First-principles data

SnTi2Hf (Cmcm)
functional: r²SCAN
mass density: 8.49 g/cm^3
formation energy ΔEcp relative to the most competing phases: -11 meV atom⁻¹
crystal binding energy relative to isolated atoms: 5.09 eV atom⁻¹
density of states at the Fermi energy: 0.36 per eV per atom

MnMgF6 (R-3)
functional: r2SCAN+U
modulus of elasticity in shear: 38 GPa
Young modulus: 82 GPa

Ti3GaC2 (P63/mmc)
functional: r²SCAN
elongation of the Wulff polyhedron: 1.14
degree of flatness of the equilibrium particle shape: 1
Wulff area ratio A_{hkl}/A_total for the dominant form: 44 %
area-averaged γ of the equilibrium crystal shape (ECS): 2.272 J m-2
ΔEf (5 nm particle): -0.693 eV atom⁻¹
sphericity of the equilibrium crystal shape: 0.91

half-Heusler SnRhTi
functional: r²SCAN
atomic volume: 19.4 Å^3/atom